Simulation summary

| Crystal | Symmetry | Case | Theory | Remark | Surface energy [J m⁻²] |
|---|---|---|---|---|---|
| orthorhombic CrRuO4 | Cmmm | (010) surface, 9.6 Å film | r2SCAN+rVV10 | doubtful | 1.35 |